{"formula": "AgTaO₃", "sg": "C2/m, monoclinic", "case": "(010) in-plane biaxial strain of -1.6%", "xc": "r2SCAN", "lowest optical phonon at the zone centre (negative if imaginary) [cm⁻¹]": 32.34, "mean electronic relative permittivity": 4.735, "long-wavelength refractive index (mean over directions)": 2.176}
{"formula": "1T-PtSe₂", "case": "[11-20] axis strained uniaxially by +1.5%", "xc": "HSE06+D3(BJ)", "remark": "doubtful: it relaxed to a cell whose proportions differ from the given one's by over 8%", "lowest optical phonon at the zone centre (negative if imaginary) [cm⁻¹]": 184.5}